electron-impact cracking of Ta(NH2)3 gas to Ta(NH2)2⁺ + NH2 + 2e⁻ was studied in r2SCAN-D4//ωB97X-D3(BJ) (remark: not checked against measurements; a ground state's spin is unsure), where its thermochemical threshold E_th(0 K) equals 10.36 eV.
S-site C (C(S)) in 2H-molybdenum disulphide (2H polytype, at the measured lattice, charge 0, C3v symmetry) was studied in RPBE, where its mean C–Mo distance (defect C to 3 Mo neighbours) equals 2.023 Å.
Tc on Si's site in 4H-SiC in P63mc (on the quasi-cubic site of Si, net spin 2 μB at charge +1 and 1 μB at charge 0) was studied in DD-r2SCAN (remark: such values missed their lab check), where its E_em^vert (e⁻ capture, initial q = +1) equals 1.40 eV, its E_opt (vertical), electron photoionization to the conduction band from charge 0 equals 1.91 eV, its vertical optical emission energy, defect to valence band, charge 0 before capture equals 1.59 eV and its vertical optical ionization energy, hole to the valence band, initial charge state +1 equals 2.10 eV.
the aqueous cleavage of the Si-N bond of SiF3-N(SiH3)2 (a cluster model of silicon nitride) by water (helped by H3PO4) (3 further explicit waters, etchant at 1 mol/L, associative path) was studied in ωB97M-V/SMD//B3LYP-D4 (remark: this method missed its lab check), where its reactant complex (RC) electronic energy relative to infinitely separated reactants equals -37.1 kJ mol⁻¹, its electronic energy of the Si–O bond-forming first transition state with respect to the separated reactants equals -24.5 kJ mol⁻¹, its electronic energy of the first intermediate (adduct) relative to the separated reactants equals -48.6 kJ mol⁻¹, its second-step (2 H transfers) transition-state electronic energy relative to the reactants at infinite separation equals -37.6 kJ mol⁻¹, its electronic energy ΔE of intermediate 2 (adduct) referenced to the free reactants equals -45.7 kJ mol⁻¹ and its TS3 electronic energy (H transfer, vs. free reactants) equals -29.2 kJ mol⁻¹.
An O atom (bonded to 1 In and 3 Zn at 1.94 to 2.11 Å) in amorphous phase of InGaZnO4 (3 K/ps quench) (defect-free, quenched sample 7) was studied in LAK on r2SCAN geometries (remark: such values missed their lab check; a learned potential made the glass), where its ¹⁷O QCC (C_Q) equals -1.76 MHz.
a pair of neutral B and Zn atoms in vacuum (lowest electronic state found, relative to the separate atoms) was studied in scalar-relativistic CCSD(T) (remark: not checked against measurements), where its interatomic potential at 0.35 Å equals 852.3 eV, its interatomic potential at 0.4 Å equals 616.8 eV, its interatomic potential at 0.45 Å equals 453.2 eV, its interatomic potential at 0.5 Å equals 333.5 eV, its interatomic potential at 0.6 Å equals 180.7 eV and its interatomic potential at 0.7 Å equals 102.9 eV.
Within LC-ωPBE-D3(BJ)/SMD//B3LYP-D4, Si-H oxidation of SiHF2-H by H2O2(aq) (3 further explicit waters, etchant at 1 mol/L, multistep oxidation) (remark: this method missed its lab check) is found to have a Δ‡G at 25 °C (greatest increase from the reactants or any preceding local minimum) of 99.2 kJ mol⁻¹ and a decadic logarithm of the Eyring–Polanyi rate per bond in s⁻¹ at 25 °C with etchant at 1 mol dm⁻³ of -4.6.
Within ωB97X-D3(BJ), the reactant complex of the gas-phase reaction Hf(CH3O)(MeCp)2(CH3) + SiH3NHSiH3 → Hf(N(SiH3)2)(MeCp)2(CH3) + CH3OH (singlet; second reactant: a molecular model of an imide bridge; surface modeled: silicon nitride) is found to have a H-O bond distance (bond that forms during the reaction) of 1.94 Å and a Mayer bond order of the H–O bond formed in the reaction of 0.04.
HfO2:Y (Pca2₁, 6.25% cation-site substitution, 1.56% of O sites vacant for charge balance) (stress-free, one quasi-random Hf30Y2O63 cell) was studied in r2SCAN (remark: not checked against measurements), where its mean high-frequency relative permittivity equals 4.64.
Within r2SCAN, a F monovacancy (V(F)) in cubic calcium fluoride (in its lowest form at each charge) (remark: not checked against measurements) is found to have a trap level E_t − E_v (−1/0) of 7.50 eV, a pressure coefficient of ε(0/-1) − E_V of 47 meV/GPa and a d[E_C − ε(0/-1)]/dP of 20 meV/GPa.
An O atom (bonded to 3 In; 3.00 Å from the defect) at interstitial H (charge +1; as a hydroxyl; nearest metals In at 2.6 Å, In at 2.8 Å, In at 2.9 Å, In at 3.0 Å and Ga at 3.1 Å) in amorphous oxide with a metal composition of In:Ga:Zn = 2:2:1 was studied in r2SCAN (remark: not checked against measurements; a learned potential made the glass; without the cell's charged background, about 0.2 eV higher per unit of positive charge; with the core hole its sign may differ), where its initial-state oxygen 1s core-electron binding energy minus its mean value in the film without defects equals -0.24 eV and its initial-state contribution to the O 1s binding energy shift, referenced to the same atom with no defect present equals 0.22 eV.
a pair of neutral Rh and Tl atoms in vacuum (lowest electronic state found, relative to the separate atoms) was studied in scalar-relativistic r2SCAN (remark: not checked against measurements), where its interatomic potential at 0.4 Å equals 8155.2 eV, its interatomic potential at 0.45 Å equals 5686.9 eV, its interatomic potential at 0.5 Å equals 4085.4 eV, its interatomic potential at 0.6 Å equals 2262.8 eV, its interatomic potential at 0.7 Å equals 1306.5 eV and its interatomic potential at 0.8 Å equals 769.4 eV.
Interstitial Ni in zinc-blende GaP in F-43m was studied in r2SCAN with HSE06 band edges (remark: a lower state may be missing), where its zero-phonon transition energy for electron capture by the q = +1 defect equals 1.79 eV, its lattice relaxation energy for electron capture by the +1 charge state equals 0.12 eV, its average phonon energy ⟨ħω⟩ for electron trapping at a defect of charge +1 equals 31 meV, its lower bound on the Huang–Rhys factor S for electron capture in charge state +1 equals 3.8, its classical electron capture barrier for charge state +1 equals 5.83 eV and its PL FWHM (300 K, electron capture, initial charge +1) equals 0.20 eV.
the P21/c monoclinic phase of Hf0.5Zr0.5O2 with Ge dopants occupying 6.25% of cation sites (clamped to the polar phase's (001) plane at +1% biaxial strain, in its own lowest orientation, one quasi-random Hf15Zr15Ge2O64 cell) was studied in r2SCAN+rVV10, where its effective coordination number around Ge equals 5.6, its mean interatomic distance from Ge to its bonded neighbors equals 1.920 Å, its effective coordination number around Hf equals 6.6, its mean interatomic distance from Hf to its bonded neighbors equals 2.116 Å, its effective coordination number around Zr equals 6.5 and its mean interatomic distance from Zr to its bonded neighbors equals 2.124 Å.
CH3CH2CH2C* dissociation to CH3CH2CHC* + H* at the (0001) surface of ruthenium was studied in r2SCAN+rVV10//rev-vdW-DF2 (remark: not checked against measurements), where its Δ_rE for separately adsorbed species equals -0.34 eV.
Cleavage through a sheet of Cu on Pt sites in the (111) plane of Pt in Fm-3m (3.72 Cu per nm² or 1 per 4 primitive cells of the plane, neutral cell, cut between atomic planes 2.27 Å apart) was studied in PBEsol on rescaled r2SCAN geometries (remark: the same calculation in r2SCAN missed its lab check), where its change in relaxed ideal work of fracture per Cu atom (energy at the new surface minus that in the bulk, negative if embrittling) equals 0.37 eV and its relative change in relaxed cleavage energy compared with the pristine crystal equals 6.0 %.
Within HSE06, LaPd2Ga2 in P4/nmm (r2SCAN structure) (remark: a lower, magnetic state may exist) is found to have a product of bulk resistivity and electron mean free path for current along a, with constant mean free path of 9.67 ×10⁻¹⁶ Ω m², a ρ₀λ product along c (constant mean free path approximation) of 35.8 ×10⁻¹⁶ Ω m² and a ρλ product (constant mean free path, from the direction-averaged conductivity) of 12.8 ×10⁻¹⁶ Ω m².
the gas-phase fragmentation pathway [WF]⁺ → [F]⁺ + W was studied in ωB97M-V//ωB97X-D3(BJ) (remark: not checked against measurements; includes a large, rough spin-orbit shift; a ground state's spin is unsure), where its D(0 K) equals 14.92 eV.
The reaction Si(nPr)(OMe)3 → Si(nPr)(OMe)2* + OMe* (Si(nPr)(OMe)3 = trimethoxy(propyl)silane) on hydroxylated m-ZrO2(-111) with 4.5 bridging OH/nm² (1.33 nm² cell, gas at 10 Pa) was studied in transition-state theory on r2SCAN+rVV10 (remark: this method missed its lab check on sticking probabilities; includes a rearrangement of the surface; with estimated vibrations), where its lg(A/s⁻¹) for the forward reaction of the adsorbed reactant, T = 250 °C equals 12.8 and its log10 of the rate constant from the adsorbed state in s⁻¹ at 250 °C equals 6.5.
Within r2SCAN, the Ti-terminated rock-salt TiN(111) / bcc Mo(110) junction (listed from the bottom up, matched at 9:10 surface cells, strained by up to 0.7%, close-packed rows parallel) (remark: an idealized interface) is found to have an interlayer spacing (between the lower TiN and the upper Mo) of 2.34 Å, a d_min(N–Mo) across the lower TiN/upper Mo interface of 3.57 Å and a d_min(Ti–Mo) across the lower TiN/upper Mo interface of 2.70 Å.
Within HSE06 (relaxed in HSE06) + transition-state theory with r2SCAN prefactors, interstitial H in amorphous In-Zn oxide (In:Zn = 1:5) (150-atom sample no. 6) (remark: a learned potential made the glass; the activation energy is too high, to judge by measurements; the highest saddle's energy is only estimated) is found to have an E_a from an Arrhenius fit of the defect diffusivity over 100–400 °C, charge state +1 of 0.93 eV and a log10 of the diffusion pre-exponential factor D_0 in cm²/s, charge state +1, 100 to 400 °C of -1.9.
Within CCSD(T)//ωB97X-D3(BJ), the gas-phase diatomic BiF dissociating to Bi + F (remark: not checked against measurements) is found to have a D_0 of 3.85 eV.
Within TASK, oxygen vacancy with incorporated nitrogen near the interface between amorphous HfO2 and the amorphous In2O3 beneath it (1.0 Å into the amorphous HfO2 from interface 1) (remark: one site in one model; a metastable level in HSE06; the same calculation in HSE06 missed its lab check) is found to have a Fermi level above the amorphous In2O3 VBM at which charge states +1 and 0 have equal formation energy of 1.06 eV and a Fermi level above the amorphous In2O3 VBM at which charge states 0 and -1 have equal formation energy of 0.89 eV.
Within r2SCAN on r2SCAN+rVV10 geometries, intact adsorbed SiMe3(OEt) on bare Mo(110) (coverage 0.89 per nm²) is found to have a surface work function in the presence of the adsorbate of 3.31 eV.
Within HSE06 (partly with r2SCAN force constants) + T-matrix and Boltzmann transport, interstitial H in BN in F-43m (charge +1, no free-carrier scattering) (remark: the same calculation in r2SCAN missed its lab check on dopants that give free carriers; the defect's scattering is probably a little low; from a small supercell, whose images affect the defect strongly; rough, as an atom is too loosely held to be harmonic) is found to have a defect concentration at which κ_latt(300 K) is 10% below its defect-free value of 7.1e+18 cm⁻³ and a defect concentration at which κ_latt(300 K) is 50% below its defect-free value of 1.2e+20 cm⁻³.
The reaction O-Hf(NMe2)3* → O-HfH(NMe2)2* + MeN=CH2 (β-hydride elimination; following O-H* + Hf(NMe2)4 → O-Hf(NMe2)3* + HNMe2; the grafted Hf is bonded to two O of the surface) on hydroxylated monoclinic HfO2(-111), with 2.3 terminal OH and 2.3 bridging OH per nm² (1.31 nm² cell) was studied in transition-state theory on HSE06-D3(BJ)//r2SCAN+rVV10 (remark: not checked against measurements; the products lie above the transition state; the saddle may be that of another motion), where its log10 of the rate constant in s⁻¹ at 100 °C equals -13.5, its log10 of the rate constant in s⁻¹ at 200 °C equals -8.0, its log10 of the rate constant in s⁻¹ at 300 °C equals -4.5 and its log10 of the rate constant in s⁻¹ at 400 °C equals -1.9.
Within ωB97X-D3(BJ), the reactant complex of the gas-phase oxidative addition Ir(Me-amd)(CO)2 + HCl → IrH(Me-amd)Cl(CO)2 (singlet; Me-amd: N,N'-dimethylacetamidinate) is found to have a r(Cl–H) of the scissile bond of 1.33 Å, a Cl–H Mayer BO (bond cleaved in the reaction) of 0.79, an Ir-Cl bond distance (bond that forms during the reaction) of 3.45 Å, a Mayer bond order of the Ir–Cl bond formed in the reaction of 0.09, an Ir-H bond distance (bond that forms during the reaction) of 2.15 Å and a Mayer bond order of the Ir–H bond formed in the reaction of 0.21.
Within transition-state theory on ωB97M-V//r2SCAN+rVV10, the reaction RuCpEt(CO)2 → Ru(C5H5)Et(CO)* + CO (RuCpEt(CO)2 = dicarbonyl(cyclopentadienyl)(ethyl)ruthenium) at a full inhibitor layer of (dimethylamino)trimethylsilane (bound by SiMe3(NMe2) + H* → SiC3H9* + C2H7N; 2.8 per nm²) on amorphous SiO2 with 4.1 OH/nm² (1.45 nm² cell, gas at 10 Pa) (remark: not checked against measurements; from a constrained structure, not a true saddle; one patch of a glass that a learned potential made; the slab has a lower form; with estimated vibrations) is found to have a log10 of the rate constant from the adsorbed state in s⁻¹ at 250 °C of -28.1.
Within r2SCAN molecular dynamics, the recoil ejection of Cl from the surface of surface obtained by adding 2.8 Cl atoms per nm² to the bare (100) face of TiN (kick along the outward normal to the Cl atom, which has 1 Cl-Ti bond to the surface and is outermost, 0.71 nm² cell at 0 K, one trajectory after a recoil of 4.378 eV) (remark: the fragment may still share charge with the slab where its flight was stopped) is found to have a normal translational energy E_n of Cl at time 10.63 fs of 3.69 eV, a normal translational energy E_n of Cl at time 23.5 fs of 2.66 eV, a normal translational energy E_n of Cl at time 38.79 fs of 1.88 eV, a normal translational energy E_n of Cl at time 55.63 fs of 1.43 eV and a normal translational energy E_n of Cl at time 72.47 fs of 1.22 eV.
Within HSE06, C on Al's site in wurtzite AlN in P63mc (charge 0, spin 1/2, about Cs symmetry, nucleus: Al with 4 N at 1.87 to 1.94 Å, 2.62 Å from the atom with the most spin, mean of 2 alike) (remark: the isotropic part lacks core polarization) is found to have a ²⁷Al isotropic hyperfine coupling constant of 38.5 MHz and a b(²⁷Al) = (A_∥ − A_iso)/2 of 2.26 MHz.
WO2Cl2_ads on tungsten (110) was studied in optB88-vdW//rev-vdW-DF2 (remark: the same calculation in rev-vdW-DF2 missed its lab check; a pose with a barely broken bond is lower; some starts fell apart, so it may be short-lived), where its binding energy to the surface (negative if bound) equals -4.08 eV and its energy of formation from W(s), HCl(g), H2O(g) and H2(g) equals -5.23 eV.
Within r2SCAN, Ni on an interfacial Si site (coincidence interface, Si-terminated NiSi2(111) / Ta-terminated WC-type TaN(0001)) (most stable site, one antisite atom per 0.88 nm², matched at 7:12 surface cells, rotated by 10.9°, TaN strained by -1% and -1%) (remark: an idealized interface, with no sites tried inside the TaN) is found to have a smallest Ni-Si interatomic spacing involving the antisite atom of 2.40 Å, a shortest Ni-Ni bond length at the antisite atom of 2.51 Å, a Ni antisite Bader charge of -0.15 e and a Voronoi cell volume of the Ni antisite atom of 13.1 Å^3.